Q: What does HSEsol give for a (100) film of SrZnAsF (about 8 Å thick)?
A: The ionization potential (IP) is 4.1 eV.

Q: What does r2SCAN+SOC give for the (001) surface of AuInTe2 (I-42m) (13.8 Å film)?
A: The ionization potential (IP) is 5.7 eV.

Task: estimate the HSE06@PBE result for the (110) anatase HfO2 surface (7.0 Å film).
Answer: ionization potential (IP) 7.1 eV

Q: What does PBEsol give for the (100) K2 O4 Os1 Rb1 surface (I-4m2) (6.3 Å film)?
A: The ionization potential (IP) is 2.9 eV.

Q: What does HLE17 give for a sheet of BiSb3Se4Te2 (Cm) (1 layer) (remark: doubtful)?
A: The ionization potential (IP) is 7.0 eV.

Q: What does r2SCAN give for a two-dimensional structure of Hf3 S5 Se5 Ti2 (Cm) (1 layer)?
A: The ionization potential (IP) is 5.9 eV.

Q: What does HSE06 give for the (10-11) Bi2 O6 Sr1 surface (P63/mcm) (6.6 Å film)?
A: The ionization potential (IP) is 7.9 eV.

Q: What does HSEsol give for the (101) La1 O4 Ta1 surface (I41/a) (9.7 Å film)?
A: The ionization potential (IP) is 6.3 eV.

Task: estimate the PBEsol result for the (010) Au1 Bi1 Ca1 Se3 surface (P21/m) (8.1 Å film).
Answer: ionization potential (IP) 5.0 eV

Task: estimate the PBEsol result for the (010) Cd3 K2 P4 Sn1 surface (Cm) (8.6 Å film).
Answer: ionization potential (IP) 4.2 eV

Q: What does HISS+SOC give for the (010) Hg1 S2 Te3 Zn4 surface (Cm) (4.1 Å film)?
A: The ionization potential (IP) is 6.3 eV.

Q: What does r2SCAN+rVV10 give for the (001) surface of LaCrS3 (Pnma) (19.4 Å film)?
A: The ionization potential (IP) is 4.8 eV.

Q: What does HSE03 give for the (010) Ag3 F7 Mn1 surface (Cm) (7.1 Å film) (remark: doubtful: this k-mesh is coarse for a metal)?
A: The ionization potential (IP) is 7.7 eV.

Task: estimate the MS1 result for the (11-20) As2 Na1 Pb2 Rb1 surface (P3m1) (10.7 Å film).
Answer: ionization potential (IP) 3.4 eV

Task: estimate the r2SCAN result for the (11-20) As2 Cs1 K1 Zn2 surface (P-3m1) (4.2 Å film).
Answer: ionization potential (IP) 3.2 eV

Task: estimate the TASK result for the (010) Ba1 Nb2 O6 surface (C2/m) (7.8 Å film).
Answer: ionization potential (IP) 6.2 eV

Task: estimate the PBEsol result for the (010) surface of HgZn3Te4 (Cm) (8.7 Å film).
Answer: ionization potential (IP) 5.1 eV

Q: What does SOGGA give for the (100) surface of Cs2AgCuBr6 (I4/mmm) (7.4 Å film)?
A: The ionization potential (IP) is 6.0 eV.

Task: estimate the HSE06 result for a two-dimensional structure of Ga2 In2 S3 Te3 (remark: doubtful).
Answer: ionization potential (IP) 5.4 eV

Q: What does WC give for the (010) Mg1 Se2 Zn1 surface (Pmc21) (7.1 Å film)?
A: The ionization potential (IP) is 6.0 eV.

Q: What does rMS-RPBEl give for the (100) ST12 Ge surface (11.9 Å film, hydrogen-capped)?
A: The ionization potential (IP) is 4.8 eV.

Task: estimate the HISS result for a neutral silicon monovacancy (V_Si) (site 2 of 2) in a sheet of As2 Si1 (48-atom cell).
Answer: ionization potential (IP) 6.0 eV

Q: What does TASK give for the (11-20) Ba1 Li2 Sb2 Sr1 surface (P-3m1) (9.7 Å film)?
A: The ionization potential (IP) is 3.2 eV.

Q: What does HSE06 give for the (110) Ca1 O2 Sr1 surface (P4/mmm) (22.3 Å film)?
A: The ionization potential (IP) is 4.5 eV.

Q: What does MS-PBEl give for the (010) Ag1 F4 Sc1 surface (P21/c) (10.3 Å film)?
A: The ionization potential (IP) is 6.3 eV.

Q: What does r2SCAN+D3(BJ) give for the (100) As1 Ca2 H1 surface (P4/nmm) (8.7 Å film)?
A: The ionization potential (IP) is 3.1 eV.

Q: What does PBEsol give for the (110) Cd1 Cu2 S2 Se2 Si1 surface (Fmm2) (5.5 Å film)?
A: The ionization potential (IP) is 5.8 eV.

Task: estimate the PBEsol result for the (001) Mo1 O2 Rb2 S2 surface (C2/c) (12.7 Å film).
Answer: ionization potential (IP) 5.7 eV

Task: estimate the LDA result for the (100) surface of MgAg2SiS4 (I-42m) (13.7 Å film).
Answer: ionization potential (IP) 6.3 eV

Task: estimate the optB88-vdW result for a sheet of ZrPt2Se4Te2 (Cm) (1 layer) (remark: doubtful).
Answer: ionization potential (IP) 4.8 eV

Task: estimate the r2SCAN result for a two-dimensional structure of Hf3 S2 Se6 Zr1.
Answer: ionization potential (IP) 6.1 eV

Q: What does HISS+SOC give for the (010) O2 Zr1 surface (C2/m) (11.8 Å film)?
A: The ionization potential (IP) is 8.2 eV.